Simulation summary

formula, system, theory, mean bond length ⟨d(Os–C)⟩ [angstrom], closest approach of oxygen and hydrogen atoms in different molecules [angstrom], shortest nonbonded H...H distance between molecules [angstrom], closest approach of carbon and hydrogen atoms in different molecules [angstrom]
solid Os(C17H29)(CO)2H (C17H29 has SMILES CC(C)c1c[c-](C(C)C)c(C(C)C)c1C(C)C), "hypothetical molecular solid isotypic with the ruthenium analogue, ordered approximant of a disordered crystal, C2/c, Z(primitive) = 4", rev-vdW-DF2, 2.176, 2.47, 2.24, 2.90